DFT results

compound, case, method, remark, result
"TiN(111) capped by 1 ML O in the next-layer N positions, with one in three O bearing H", "H2O adsorbed on a full inhibitor layer of trimethoxy(propyl)silane (bound by Si(nPr)(OMe)3 + H* → SiC5H13O2* + CH4O; 1.8 per nm²), 1.62 nm² of surface per supercell", transition-state theory on r2SCAN+rVV10, this method missed its lab check on layers' densities and losses, Arrhenius activation energy of molecular desorption (250 °C) 0.58 eV; log10 of the prefactor of molecular desorption in s⁻¹ (250 °C) 15.4; log10 of the rate constant of molecular desorption in s⁻¹ (150 °C) 8.5; log10 of the rate constant of molecular desorption in s⁻¹ (250 °C) 9.8; log10 of the rate constant of molecular desorption in s⁻¹ (350 °C) 10.7; log10 of the rate constant of molecular desorption in s⁻¹ (450 °C) 11.3
clean a-HfO2 surface, "bis(cyclopentadienyl)ruthenium adsorbed, 1.19 nm² of surface per supercell", r2SCAN+rVV10, one patch of a glass that a learned potential made, molecular adsorption energy (negative if bound) -1.21 eV